DFT results

According to r2SCAN meta-GGA, a single copper impurity atom in Sr2RhO4 [I41/acd] (remark: it replaces Rh) has an enthalpy of solution at saturation of 0.73 eV, a volume change of -1.8 Å³ per solute atom and a solute magnetic moment of 0.8 Bohr magnetons. At the r²SCAN with HSE06 band edges level, interstitial Cr in monoclinic HfO2 [P21/c] shows a (5+/4+) CTL above the VBM of 0.15 eV, a (5+/4+) CTL below the CBM of 5.54 eV, a (4+/3+) CTL above the VBM of 0.84 eV, a (4+/3+) CTL below the CBM of 4.85 eV, a (3+/2+) CTL above the VBM of 2.15 eV and a (3+/2+) CTL below the CBM of 3.53 eV. At the r²SCAN with HSE06 band edges level, Te replacing Sb (Te_Sb) in CuPdSbS3 [P212121] shows a ZPL for capture of a valence-band hole (initial charge state 0) of 0.89 eV, a d_FC (hole capture, initial charge state 0) of 0.26 eV, an average vibrational quantum for hole capture by a center of charge 0 of 16 meV, a lower limit on the Huang–Rhys factor for hole capture by a center of charge 0 of 16.4, a crossing-point barrier for nonradiative multiphonon hole capture by the center in charge state 0 of 0.38 eV and a photoluminescence peak energy for radiative recombination of a valence-band hole with the defect in charge state 0 of 0.63 eV. At the r²SCAN with HSE06 band edges level, Zn vacancy in ZnAs2 [P21/c] (site 4e at 0.08 0.25 0.39) (remark: further charges may be stable) shows a number of singly occupied orbitals in the 0 charge state of 0.00, a number of singly occupied orbitals in the -1 charge state of 1 and a number of singly occupied orbitals in the -2 charge state of 0.00. According to r2SCAN meta-GGA, a neutral Al vacancy (V_Al) in SrAl4O7 [C2/c] (site 8f at 0.12 0.44 0.77, Al-rich) has a ΔE_f without atomic relaxation of 14.05 eV and a change in total magnetic moment of 1 Bohr magnetons. At the r²SCAN+rVV10 level, the (0 1 0) face of C5H10N7NaO2 [P-1] (terminated by H over O) shows an occupied surface-state energy referenced to the valence band top of 0.14 eV and a scalar surface stress ½ Tr f (positive if tensile) of 0.1 N/m. According to r2SCAN meta-GGA, the (01-12) face of Mg3N2 [R-3c] (terminated by Mg over N) has an E_CBM − E_SS (lowest unoccupied surface state) of 0.24 eV and a scalar surface stress ½ Tr f (positive if tensile) of 0.6 N/m. At the r2SCAN meta-GGA level, Br diffusing interstitially in hexagonal BN (-1 charge state) (remark: this method missed its lab check) shows a migration barrier in the (0 0 1) plane of 0.17 eV. At the r2SCAN meta-GGA level, a randomly mixed alloy of Ta2.25Nb0.75Sn [Pm-3n] shows an alloy formation energy relative to the end members of -0.1 meV per atom, an Ω (regular solution model) of -0.001 eV per shared site, a net spin moment m_s of 0.00 μB/atom, a density of 13.31 g/cm³ and a (V − V_Vegard)/V_Vegard of 0.0 %. According to r²SCAN with HSE06 band edges, F replacing Se (F_Se) in cubic RuSe2 (in the growth that favours it most) has a formation energy ΔE_f with the Fermi level at the center of the bandgap of 1.04 eV. According to HSE06 hybrid DFT, an O vacancy (V_O) in double perovskite Ba2DySbO6 (remark: further charges may be stable; 4f levels left out) has a (2+/1+) CTL above the VBM of 2.62 eV, a (2+/1+) CTL below the CBM of 3.02 eV, a (1+/0) CTL above the VBM of 2.63 eV and a (1+/0) CTL below the CBM of 3.01 eV. At the r2SCAN meta-GGA level, the (010) surface of Zr3InC [Cmcm] (ending in half a plane of In over 2 Zr) shows a specific surface energy of 1.62 J/m2. According to r2SCAN meta-GGA, the (1 0 0) face of AgPSe [Pnma] (terminated by Se over Ag) has a change in distance of the outermost Se atoms from the slab midplane on relaxation of 0.07 angstrom. At the HSE06 hybrid DFT level, the (0 0 1) face of MgFeCrO4 [Imma] (terminated by a half layer of Mg over 2 O, from the bulk band edges) shows a VBM depth below vacuum of 5.82 eV. At the HSE06 hybrid DFT level, the (111) surface of double perovskite Sr2AlTaO6 [Fm-3m] (ending in half a plane of Al over SrO3, from the bulk band edges) shows a CBM depth below vacuum of 0.13 eV. According to r2SCAN meta-GGA, a random alloy of BaYLaPdO5 [P4/mbm] has a V/N of 14.8 Å3/atom.